Si2H6/Si(100)-(2×1) with OH and H on opposite ends of each dimer and every OH on the same side of the row, coverage 0.85 per nm², reacted: split into SiH3 (on Si) and SiOH4 (with OH from the surface, unbound), 1 Si-Si bond opened by ωB97M-V//r²SCAN+rVV10 (remark: not checked against measurements; other products may be lower) => energy of reactive adsorption from the gas phase, negative for exothermic adsorption -0.98 eV
2,2,6,6-tetramethyl-3,5-heptanedione (enol) adsorbed on amorphous SiO2 with 2.1 OSiMe3 and 2.1 OH per nm², coverage 0.69 per nm², reacted: C12H23O2 (with CH3 from the surface, on Si) by ωB97M-V//r²SCAN+rVV10 (remark: not checked against measurements; one small patch, and a learned potential made the glass; the surface is metastable, as it has a lower form; other products may be lower) => energy of reactive adsorption from the gas phase, negative for exothermic adsorption -1.41 eV